Calculated properties

Li2MnGeO4 (Pmn21) by PBEsol+DMFT at 600 K => relative contribution of one type of magnetic ion to the states at the poorer band edge (DMFT) 0.00 %
monoclinic Ag3F14Hf2 (C2/m, No. 12) by r²SCAN+DMFT at 600 K => relative contribution of one type of magnetic ion to the states at the poorer band edge (DMFT) 69 %
sarcopside-type Ni3O8P2 by PBEsol+DMFT at 600 K => relative contribution of one type of magnetic ion to the states at the poorer band edge (DMFT) 68 %
rock-salt MnN by r²SCAN+DMFT at 600 K => relative contribution of one type of magnetic ion to the states at the poorer band edge (DMFT) 0.00 %, mean long-time local moment on manganese in dynamical mean-field theory 3.13 μB
TiTaO4 (I41md) by r²SCAN+DMFT at 600 K => relative contribution of one type of magnetic ion to the states at the poorer band edge (DMFT) 40 %